Simulation summary

| formula | case | method | remark | result |
|---|---|---|---|---|
| gas-phase abstraction Al(CH3CH(CH3)O)(CH3)2 + CH3 → Al(CH3CH(CH3)O)(CH2)(CH3) + CH4 | - | ωB97M-V//ωB97X-D3(BJ) | this method missed its lab check on activation energies | doublet TS enthalpy relative to isolated reactants (T = 298 K) 47.3 kJ/mol |
| Si(OH)3-N(SiH3)2 + NH4⁺/HF2⁻ reaction in water (Si–N cleavage, silicon nitride cluster model) | explicit solvation by 3 extra waters, 1 molar etchant in preassociated form, associative channel | r²SCAN-D4/SMD//B3LYP-D4 | this method missed its lab check | reactant-complex free energy at 25 °C, referenced to the free reactants 10.6 kJ/mol; ΔG‡(TS1) vs. separated reactants (Si–F formation + H transfer, 25 °C) 46.6 kJ/mol; free-energy difference at 25 °C (first intermediate, an adduct, minus separated reactants) 27.7 kJ/mol; TS2 free energy referenced to the free reactants (H-transfer step, T = 25 °C) 64.7 kJ/mol; G(INT2, adduct) − G(separated reactants) at 25 °C 23.1 kJ/mol; ΔG(TS3, Si–N cleavage) vs. separated reactants at 25 °C 22.9 kJ/mol |